Calculated properties

HfO₂ (Pca2₁) doped with Ce at 6.25% of the cation sublattice, film orientation (001), -2% biaxial strain, single quasi-random Hf₃₀Ce₂O₆₄ supercell, lowest unconstrained path located for switching 32 formula units
functional: r²SCAN+rVV10
volume per cation site (TS): 32.82 Å3
theoretical energy band gap (at the transition state): 2.50 eV

amorphous Al₂O₃ on an amorphous SiO₂ substrate, O atom (bonded to 1 Si at 1.60 Å and 1 Al at 1.71 Å with an angle of 119°; 3.6 Å from the defect's centre; 1.1 Å into the amorphous SiO2 from the interface) at interstitial H (charge -1; 1.5 Å into the amorphous Al2O3 from the interface) in a stack
functional: HSE06 ΔSCF
remark: atoms' shifts narrowly missed their lab check; one small model of the interface; includes this model's interface dipole
O 1s CLS vs. mean BE inside defect-free a-Al₂O₃: -0.67 eV

gas-phase reaction Y(nPr)3 → YH(nPr)2 + propene
functional: transition-state theory on CCSD(T)//PBE0-D3(BJ)
remark: not checked against measurements; the saddle lies below the separated products
log10 of the high-pressure-limit unimolecular rate constant k∞ in s⁻¹ at 200 °C: 5.6
log10 of the high-pressure-limit unimolecular rate constant k∞ in s⁻¹ at 300 °C: 7.0
log10 of the high-pressure-limit unimolecular rate constant k∞ in s⁻¹ at 400 °C: 8.0

wurtzite GaN (P63mc), Ge on Ga's site next to P on N's site, charge +1
functional: r²SCAN
mean Bader charge per atom for 3 N atoms lying 2.4 Å from the defect center: -1.60 e
mean Bader charge per atom for 3 Ga atoms lying 2.8 Å from the defect center: 1.46 e
Bader charge of one Ga atom 3.0 Å from the defect center: 1.63 e
mean Bader charge per atom for 4 Ga atoms lying 3.3 Å from the defect center: 1.62 e
mean Bader charge per atom for 2 Ga atoms lying 3.8 Å from the defect center: 1.62 e
mean Bader charge per atom for 2 Ga atoms lying 4.0 Å from the defect center: 1.62 e

cristobalite-like GeSe2 (I-42d), O on Se's site
functional: HSE06
remark: a charge may not be stable; the carriers may be the host's own; the host's gap may be too narrow
(0/−2) defect level above the top of the valence band: 2.28 eV
(0/−2) defect level below the bottom of the conduction band: 0.20 eV

Al(CH₃)ClI adsorbed on Al-terminated γ-TiAl(110)
functional: rev-vdW-DF2
remark: some starts fell apart, so it may be short-lived
d_min(Al–Ti), adsorbate Al to surface Ti: 2.79 Å
minimum Al(ads)-Al(surf) bond distance: 2.91 Å
d_min(Cl–Al), adsorbate Cl to surface Al: 2.33 Å
d_min(I–Al), adsorbate I to surface Al: 2.71 Å
internal Al-C bond length of the adsorbate: 1.98 Å
internal C-H bond length of the adsorbate: 1.10 Å

H2O adsorbed on Ru(0001) precovered with 9.8 CO per nm², 1.02 nm² cell
functional: rev-vdW-DF2
d_min(O–Ru), adsorbate O to surface Ru: 2.22 Å
internal O-H bond length of the adsorbate: 0.99 Å

bare Mo(110) surface, C atom (bonded to 2 C, and to 3 Mo of the surface; one of 2 alike) of intact adsorbed 3-hexyne, surface concentration Γ = 0.89 nm⁻²
functional: r²SCAN+rVV10
shortest C–C bond: 1.41 Å
longest C–C bond: 1.51 Å
minimum adsorbate–substrate bond length d(C–Mo): 2.14 Å
max. C-Mo bond length (adsorbate-substrate): 2.32 Å
height relative to the topmost heavy atom of the surface before adsorption: 1.6 Å

the reaction NiCp2(g) + 2 SiH3N(CH3)2(g) → NiSi2(s) + 2 CpH(g) + 2 HN(CH3)2(g) + H2(g)
functional: ωB97M(2) with measured sublimation enthalpies and rev-vdW-DF2's formation energy of the solid
remark: the same calculation in ωB97M-V missed its lab check
ΔHr at 298 K: -0.56 eV

aqueous half-reaction [Mn(NH3)3(H2O)3]³⁺ + e⁻ ⇌ [Mn(NH3)3(H2O)3]²⁺
functional: LC-ωPBE-D3(BJ)/SMD//B3LYP-D4 with no outer waters and a literature proton hydration energy
remark: the same calculation in ωB97M-V/SMD missed its lab check; the method's mean absolute error on like measurements is 0.44 V
E° vs SHE: 1.33 V

amorphous In-Ga-Zn oxide (In:Ga:Zn = 5:1:6), Zn atom (bonded to 4 O at 1.91 to 2.10 Å), defect-free, quenched sample 4
functional: r²SCAN
remark: such values missed their lab check; a learned potential made the glass
⁶⁷Zn quadrupole coupling C_Q (eQV_zz/h): -21.8 MHz
η (EFG): 0.60

a-Ga₂O₃, O atom (bonded to 4 Ga; 2.96 Å from the defect) at interstitial H (charge -1; as a hydroxyl; nearest metals Ga at 2.4 Å, Ga at 2.4 Å, Ga at 2.5 Å, Ga at 2.8 Å and Ga at 3.2 Å)
functional: r²SCAN
remark: not checked against measurements; a learned potential made the glass; metals trap two of the electrons, and in HSE06 such forms are almost never as stable as charge +1; includes a lasting rearrangement of the glass; without the cell's charged background, about 0.2 eV higher per unit of positive charge; with the core hole its sign may differ
initial-state O 1s core-level binding energy shift relative to the O average in the defect-free film: 0.14 eV
initial-state chemical shift of the O 1s XPS binding energy from the same atom's defect-free value: -0.53 eV

aqueous [Co(NH3)5(H2O)]³⁺, octahedral, singlet
functional: ωB97M-V/SMD//B3LYP-D4 with no outer waters
energy of the highest occupied molecular orbital: -12.414 eV
lowest unoccupied MO energy (orbital may be spatially diffuse): -0.218 eV
Gibbs energy of solvation in a continuum solvent: -1872.8 kJ/mol
electric dipole moment with respect to the center of mass: 1.96 D

OH-terminated α-cristobalite SiO₂(101), 4.9 single SiOH/nm², reaction Sn-O-H* + HfCl4 → Sn-O-HfCl3* + HCl (next cycle's ligand exchange; following O-H* + SnCl4 → O-SnCl3* + HCl and then O-SnCl3* + H2O → O-SnCl2(OH)* + HCl and then O-SnCl2(OH)* + H2O → O-SnCl(OH)2* + HCl and then O-SnCl(OH)2* + H2O → O-Sn(OH)3* + HCl; the grafted Sn is bonded to one O and one OH of the surface), lateral cell area of 1.63 nm²
functional: r²SCAN+rVV10
remark: this method missed its lab check on barriers; a lower path may exist
energy barrier measured from the adsorbed state: 1.07 eV
energy of the transition state above the separated reactants: -0.75 eV
reverse barrier from the adsorbed products: 0.00 eV
overall energy barrier including desorption (largest rise from any state to a later one): 1.49 eV

vapor-phase elimination of atomic H from GaH₃(C₂H₄) to give GaH₂(C₂H₄)
functional: r²SCAN-D4//ωB97X-D3(BJ)
remark: not checked against measurements
BDE(0 K): 2.77 eV

gas-phase dissociative electron attachment e⁻ + MoCpCl(CO)3 → MoCp(CO)3 + Cl⁻
functional: r²SCAN-D4//ωB97X-D3(BJ)
remark: not checked against measurements
0 K thermochemical threshold energy: -0.48 eV

gas-phase dissociation GeCl3(NEt2)⁻ → GeCl2(NEt2)⁻ + Cl
functional: ωB97M-V//ωB97X-D3(BJ)
remark: not checked against measurements
fragmentation energy at 0 K: 2.11 eV

gas-phase ion-pair formation e⁻ + Nb(NEt2)2 → Nb(NEt2)⁻ + NEt2⁺ (rearranged) + e⁻
functional: ωB97M-V//ωB97X-D3(BJ)
remark: not checked against measurements
0 K thermochemical threshold energy: 8.16 eV

fluorinated (0001)-oriented alpha-phase Al₂O₃, fluorine areal density 10.2×10¹⁴ cm⁻², reaction Al* + 3 F* + 2 C2H6(g) → Al vacancy + AlF(C2H5)2(g) + 2 HF(g) at a top Al atom (originally bonded to 3 F and 3 O), surface: rebuilt, cell area: 1.37 nm²
functional: r²SCAN+rVV10
remark: this method missed its lab check on which materials etch; the starting site has a lower form; the surface has many rebuilt forms, and lower ones may exist
energy of the overall reaction per atom removed: 8.74 eV

HCl adsorbed on Si-terminated CoSi2(111) precovered with 2.0 Co(Cp) per nm², lateral cell area: 1.49 nm²
functional: r²SCAN+rVV10//rev-vdW-DF2
remark: the same calculation in rev-vdW-DF2 missed its lab check on clean surfaces; the clean surface's cell may differ in width
ΔΔE_ads vs. clean surface (positive = weaker binding): -0.43 eV

amorphous Y2Si2O7, reaction Si-O + H2O → Si-OH + H-O of one molecule with one Si-O bond, at one 1.66 Å bond picked as typical, with the attacked Si bonded to 4 O, and the leaving O to 1 Si and 2 Y at angles of 99° and 126° to the bond, with the molecule beside it, before it reacts
functional: r²SCAN+rVV10
remark: a learned potential made the glass; other bonds change too
Bader charge on Si at the site of attack: 3.21 e
AIM charge on the departing oxygen atom: -1.54 e
net Bader charge on the reacting molecule's O: -1.37 e
Bader charge on the transferred H atom: 0.63 e

bare Co(0001), reaction [C2H3O2]* + MoCl5 → Cl* + [C2H3O2]MoCl4* at a full inhibitor layer of acetic acid (bound by AcOH → C2H3O2* + ½ H2; 6.8 per nm²), 1.47 nm² cell, gas at 10 Pa
functional: transition-state theory on optB88-vdW//r²SCAN+rVV10
remark: not checked against measurements; an unconfirmed saddle; each molecule is taken to wait as the bound ion; the adsorbed precursor is ionized, so this holds only at about one per cell; with estimated vibrations
Arrhenius parameter Ea for the rate constant from the adsorbed state at 400 °C: 1.89 eV
log10 of the forward rate constant from the adsorbed state (s⁻¹) at 400 °C: -2.0
log10 of the forward turnover frequency in s⁻¹ at 400 °C, neglecting the reverse reaction: -4.5

PF₃⁻ formation via the gas-phase ion-pair process Cr(PF₃) + e → PF₃⁻ + Cr⁺ + e
functional: B2GP-PLYP-D3(BJ)//ωB97X-D3(BJ)
remark: not checked against measurements
0 K thermochemical threshold energy: 7.18 eV

polar o-phase (Pca21) HfO₂ (011) film with 12 layers of metal ions and vacuum on both sides, bulk P ∥ c, clean slab
functional: PBEsol on r²SCAN+rVV10 geometries
remark: not checked against measurements; it may have no barrier to the lower form; only metastable
vacuum level difference between the polar faces (positive minus negative): -2.72 eV

rock salt ZnO with uncompensated vacancies on 2.08% of the O sites, fully relaxed Zn₄₈O₄₇ supercell
functional: HSE06 on r²SCAN+rVV10 geometries
remark: the same calculation in r2SCAN+rVV10 missed its lab check
energy relative to the wurtzite-type (B4) structure: 270.5 meV per formula unit

*AlH(CH₃)Cl → *Al(CH₃)Cl + *H on Al₃Ta(110) (Al-terminated)
functional: rev-vdW-DF2
transition-state Al–H bond length for the bond being broken: 2.58 Å
TS imaginary mode frequency with a frozen slab (absolute value): 361 cm-1
net Bader charge on the adsorbate in the activated complex: -1.03 e
E_ZPE(TS) − E_ZPE(IS): -0.06 eV

rhombohedral Rb₄Au₇Sn₂ (R3̄m, no. 166), r2SCAN lattice parameters and atomic positions
functional: HSE06 + Boltzmann transport with a constant relaxation time
remark: the same calculation in r2SCAN missed its lab check on Hall coefficients for a constant mean free path
ordinary RH at 295 K (H ∥ a, low-field limit, negative if electron-like): -4.95 ×10⁻¹⁰ m³/C
ordinary Hall resistivity per unit field ρH/B at 295 K for weak B along c (negative for electron-like conduction): -28.8 ×10⁻¹⁰ m³/C
direction-averaged initial slope dρ_H/dB of the ordinary Hall resistivity at 295 K (negative if electron-like): -12.9 ×10⁻¹⁰ m³/C

lone W adatom on an Cu-doped W(110) surface (1/4 of top-layer sites substituted)
functional: transition-state theory on r²SCAN+rVV10
remark: not checked against measurements; the added element's arrangement is assumed
site-to-site jump frequency per path along the easiest direction at 25 °C: 2.7e-08 s⁻¹
site-to-site jump frequency per path along the easiest direction at 100 °C: 0.00028 s⁻¹
site-to-site jump frequency per path along the easiest direction at 250 °C: 11 s⁻¹
site-to-site jump frequency per path along the easiest direction at 400 °C: 3700 s⁻¹

gas-phase dissociative ionization e⁻ + CdMe2 → CdMe + CH3⁺ + 2 e⁻
functional: r²SCAN-D4//ωB97X-D3(BJ)
remark: not checked against measurements
0 K thermochemical threshold energy: 12.58 eV

low-density a-InGaZnO₄ (ρ = 5.24 g/cm³), H atom (neighbours Zn at 1.63 Å (which has 2 O), Zn at 1.71 Å (3 O); nearest O at 2.58 and 3.10 Å; H at 2.24 Å) at an O vacancy holding two H (charge 0; as two H on metals; the missing O was bonded to 2 Ga and 1 Zn; nearest metals Zn at 1.7 Å, Ga at 2.0 Å, Ga at 2.7 Å, Zn at 2.8 Å and Zn at 3.5 Å)
functional: r²SCAN
remark: such values missed their lab check, which had only other elements; a learned potential made the glass; includes a lasting rearrangement of the glass
C_Q (e²qQ/h) of ²H: 0.057 MHz
η (EFG): 0.49

C (Fd-3m), interstitial Ru, with the pure elements as reservoirs
functional: r²SCAN with HSE06 band edges
remark: a lower state may be missing; not converged with the cell's size; not checked against measurements
formation energy with the Fermi level at midgap: 19.88 eV
ground-state defect charge for EF − EV = Eg/2: 0.00 e

TaN (Fm-3m), cleavage on the (100) plane
functional: r²SCAN
remark: this method missed its lab check; in r2SCAN the structure is unstable, or nearly so, even before it's strained; may depend on the slab's thickness; r2SCAN probably overstates the clean faces' magnetism; leaves out plastic flow and lattice trapping
lowest mode-I Griffith critical stress intensity KG among all crack-front directions: 0.75 MPa m^0.5
Griffith fracture toughness K_Ic (max. over crack front orientations): 0.76 MPa m^0.5